Computed values

[LAK on r²SCAN geometries] amorphous In-Ga-Zn oxide (In:Ga:Zn = 1:2:1), Ga atom (bonded to 4 O; 2.89 Å from the defect) at interstitial H (charge +1; as a hydroxyl; nearest metals Ga at 2.4 Å, Ga at 2.8 Å, Ga at 2.8 Å, Zn at 2.8 Å and Ga at 2.9 Å) (remark: such values missed their lab check; a learned potential made the glass; includes a lasting rearrangement of the glass; the sign means little, as η is near 1): ⁷¹Ga NMR quadrupolar coupling parameter C_Q = -22.5 MHz
[r²SCAN with semicore states] amorphous indium-gallium oxide (2:1 In:Ga), Ga atom (bonded to 5 O at 1.88 to 1.95 Å), undefected host, quenched structure no. 7 (remark: such values missed their lab check; a learned potential made the glass): ⁷¹Ga NMR quadrupolar coupling parameter C_Q = 21.8 MHz
[HSE06 on r²SCAN geometries] amorphous gallium-zinc oxide (2:1 Ga:Zn), Ga atom (bonded to 4 O; 3.82 Å from the defect) at an O vacancy (charge +2; the missing O was bonded to 2 Ga and 1 Zn; nearest metals Zn at 2.2 Å, Ga at 2.7 Å, Ga at 3.3 Å, Ga at 3.5 Å and Zn at 3.5 Å) (remark: such values missed their lab check; a learned potential made the glass): ⁷¹Ga NMR quadrupolar coupling parameter C_Q = -11.2 MHz
[r2SCAN meta-GGA] amorphous In-Ga-Zn oxide (In:Ga:Zn = 2:3:1), Ga atom (bonded to 4 O; 3.89 Å from the defect) at an O vacancy holding one H (charge +1; as H on metal; the missing O was bonded to 2 In, 1 Ga and 1 Zn; nearest metals Ga at 2.1 Å, In at 2.2 Å, Zn at 2.3 Å, In at 2.9 Å and Ga at 3.5 Å) (remark: such values missed their lab check; a learned potential made the glass): ⁷¹Ga NMR quadrupolar coupling parameter C_Q = 10.8 MHz, η (EFG) = 0.86
[LAK on r²SCAN geometries] amorphous gallium-zinc oxide (5:1 Ga:Zn), Ga atom (bonded to 5 O at 1.79 to 2.28 Å), undefected host, quenched structure no. 5 (remark: such values missed their lab check; a learned potential made the glass): ⁷¹Ga NMR quadrupolar coupling parameter C_Q = -19.1 MHz
[r2SCAN meta-GGA] amorphous indium-gallium oxide (3:1 In:Ga), Ga atom (bonded to 4 O; 3.39 Å from the defect) at an O vacancy with one H 3.7 Å away (charge -1; as H on metal; the missing O was bonded to 2 In and 1 Ga; the metals nearest to the vacant site are In at 2.0 Å, In at 2.0 Å, In at 3.4 Å, In at 3.4 Å and In at 3.5 Å) (remark: such values missed their lab check; a learned potential made the glass; metals trap two of the electrons, and in HSE06 such forms are almost never as stable as charge +1; the sign means little, as η is near 1): ⁷¹Ga NMR quadrupolar coupling parameter C_Q = -9.6 MHz, η (EFG) = 0.96
[r2SCAN meta-GGA] amorphous Ga2O3, Ga atom (bonded to 4 O; 3.97 Å from the defect) at an O vacancy holding one H (charge +1; as H on metal; the missing O was bonded to 3 Ga; nearest metals Ga at 1.8 Å, Ga at 2.2 Å, Ga at 2.3 Å, Ga at 3.1 Å and Ga at 3.6 Å) (remark: such values missed their lab check; a learned potential made the glass): ⁷¹Ga NMR quadrupolar coupling parameter C_Q = 22.3 MHz, η (EFG) = 0.85
[r2SCAN meta-GGA] amorphous indium-gallium oxide (1:5 In:Ga), Ga atom (bonded to 4 O; 3.08 Å from the defect) at an O vacancy (charge +2; the missing O was bonded to 4 Ga; nearest metals Ga at 2.1 Å, Ga at 2.3 Å, Ga at 2.4 Å, Ga at 2.7 Å and Ga at 3.1 Å) (remark: such values missed their lab check; a learned potential made the glass; includes a lasting rearrangement of the glass): ⁷¹Ga NMR quadrupolar coupling parameter C_Q = 17.1 MHz, η (EFG) = 0.68
[r2SCAN meta-GGA] amorphous multicomponent oxide with In, Ga and Zn cations in a mole ratio of 1:4:1, Ga atom (bonded to 5 O; 3.62 Å from the defect) at an O vacancy (charge +2; the missing O was bonded to 3 Ga; nearest metals Ga at 2.4 Å, Ga at 2.8 Å, Ga at 2.9 Å, Ga at 3.2 Å and Ga at 3.3 Å) (remark: such values missed their lab check; a learned potential made the glass; includes a lasting rearrangement of the glass): ⁷¹Ga NMR quadrupolar coupling parameter C_Q = -15.4 MHz, η (EFG) = 0.44
[r²SCAN with semicore states] amorphous In-Ga-Zn oxide (In:Ga:Zn = 1:3:2), Ga atom (bonded to 4 O at 1.80 to 1.89 Å), defect-free, quenched sample 6 (remark: such values missed their lab check; a learned potential made the glass): ⁷¹Ga NMR quadrupolar coupling parameter C_Q = -18.6 MHz
[LAK on r²SCAN geometries] a-InGaZnO4 (cooling rate 3 K/ps), Ga atom (bonded to 5 O; 3.73 Å from the defect) at interstitial H (charge +1; as a hydroxyl; nearest metals In at 2.6 Å, In at 2.6 Å, In at 2.6 Å, Zn at 2.7 Å and Zn at 3.0 Å) (remark: such values missed their lab check; a learned potential made the glass): ⁷¹Ga NMR quadrupolar coupling parameter C_Q = -6.3 MHz
[HSE06 on r²SCAN geometries] amorphous Ga-Zn oxide (Ga:Zn = 1:2), Ga atom (bonded to 4 O; 3.35 Å from the defect) at an O vacancy with one H 4.0 Å away (charge -1; as H on metal; the missing O was bonded to 1 Ga and 2 Zn; the metals nearest to the vacant site are Zn at 1.4 Å, Zn at 1.7 Å, Ga at 2.1 Å, Ga at 3.1 Å and Zn at 3.2 Å) (remark: such values missed their lab check; a learned potential made the glass; metals trap two of the electrons, and in HSE06 such forms are almost never as stable as charge +1; the sign means little, as η is near 1): ⁷¹Ga NMR quadrupolar coupling parameter C_Q = -16.5 MHz
[LAK on r²SCAN geometries] amorphous indium-gallium oxide (1:2 In:Ga), Ga atom (bonded to 4 O; 3.63 Å from the defect) at an O vacancy with one H 3.4 Å away (charge +1; as H on metal; the missing O was bonded to 1 In and 3 Ga; the metals nearest to the vacant site are Ga at 1.8 Å, Ga at 2.0 Å, Ga at 2.2 Å, In at 2.7 Å and Ga at 3.3 Å) (remark: such values missed their lab check; a learned potential made the glass): ⁷¹Ga NMR quadrupolar coupling parameter C_Q = -20.6 MHz
[HSE06 on r²SCAN geometries] amorphous multicomponent oxide with In, Ga and Zn cations in a mole ratio of 3:2:1, Ga atom (bonded to 4 O; 3.55 Å from the defect) at an O vacancy (charge 0; the missing O was bonded to 1 In, 2 Ga and 1 Zn; nearest metals In at 1.6 Å, Ga at 1.6 Å, Ga at 2.7 Å, Zn at 3.1 Å and Ga at 3.2 Å) (remark: such values missed their lab check; a learned potential made the glass; the structure isn't a minimum in HSE06): ⁷¹Ga NMR quadrupolar coupling parameter C_Q = 8.5 MHz
[LAK on r²SCAN geometries] amorphous indium-gallium oxide (1:1 In:Ga), Ga atom (bonded to 4 O; 2.66 Å from the defect) at interstitial H (charge -1; as H on metal; nearest metals Ga at 1.6 Å, In at 2.0 Å, Ga at 2.7 Å, In at 2.7 Å and Ga at 3.3 Å) (remark: such values missed their lab check; a learned potential made the glass; usually not the lowest form at this charge): ⁷¹Ga NMR quadrupolar coupling parameter C_Q = 25.3 MHz
[r²SCAN with semicore states] amorphous Ga-Zn oxide (Ga:Zn = 1:1), Ga atom (bonded to 4 O at 1.83 to 1.92 Å) (the lower in coupling of 2 such), defect-free, quenched sample 5 (remark: such values missed their lab check; a learned potential made the glass): ⁷¹Ga NMR quadrupolar coupling parameter C_Q = 14.4 MHz